Calculated properties

AgCuGa₂Se₂Te₂ (C2), holes | HSE06 with spin–orbit coupling | S (900 K, doping 1e+18 cm⁻³) 632 μV/K | S (900 K, doping 1e+19 cm⁻³) 440 μV/K | S (900 K, doping 1e+20 cm⁻³) 258 μV/K | S (900 K, doping 1e+21 cm⁻³) 124 μV/K